{"formula": "triclinic C₈H₂₆B₂N₄", "sg": "P1̄, #2", "xc": "HISS", "computed band gap [eV]": 5.83}
{"formula": "C12H4P2Se2", "sg": "P-1", "xc": "r2SCAN+D3(BJ)", "volume per atom [Å^3/atom]": 14.4}
{"formula": "rhombohedral Y₄C₂SeS", "sg": "R3m, #160", "xc": "SevenNet-0 (machine-learned potential)", "heat of formation [eV atom⁻¹]": -1.21}
{"formula": "tetragonal Al₂GeSe", "sg": "I4̄2d, #122", "case": "-0.8% biaxial strain in the (001) plane", "xc": "DFT (PBEsol)", "computed band gap [eV]": 1.06}
{"formula": "trigonal WMoS₂Se₂", "sg": "P3m1, #156", "xc": "mBEEF", "remark": "doubtful: it includes the strain energy of another functional's geometry", "heat of formation [eV atom⁻¹]": -0.65}
{"formula": "monoclinic HfCo₃Si₄", "sg": "Pm, #6", "xc": "r2SCAN meta-GGA", "remark": "doubtful: it includes the strain energy of another functional's geometry", "heat of formation [eV atom⁻¹]": -0.34}
{"formula": "Al4S2Se3Te", "sg": "Pm", "xc": "rev-vdW-DF2", "mean radius of the first coordination shell around the aluminum site [Å]": 2.497}
{"formula": "monoclinic Ba₂AlSnAs", "sg": "P2₁/m, #11", "case": "on the lattice of Ba2GaSnAs", "xc": "PBEsol+D3(BJ)", "remark": "doubtful: the gap is so narrow that the bands may be crossed or inverted", "computed lowest direct bandgap [eV]": 0.323}
{"formula": "cubic LiS (lithium disulfide)", "sg": "Fm3̄m, #225", "xc": "HSE06 hybrid DFT", "remark": "doubtful: it includes the strain energy of another functional's geometry", "heat of formation [eV atom⁻¹]": -0.38}
{"formula": "tetragonal SnPtO₄", "sg": "I4₁md, #109", "xc": "SCAN", "electron band mass [mₑ]": 0.46}
{"formula": "orthorhombic KNaNb₂Se₆", "sg": "Cmm2, #35", "xc": "MACE-MPA-0 (machine-learned potential)", "heat of formation [eV atom⁻¹]": -0.79}
{"formula": "monoclinic AgAu₆In₂", "sg": "C2/m, #12", "xc": "DFT (PBEsol)", "mean density of states in a window of roughly ±0.2 eV centred on E_F [states/eV per atom]": 0.299}